Calculated properties

| Crystal | Space group | Functional | Atomic volume [Å^3/atom] |
|---|---|---|---|
| FeBe3Al2 | R-3m | r2SCAN meta-GGA | 10.3 |
| Li3ZnInS4 | Pmn21 | r2SCAN meta-GGA | 19.1 |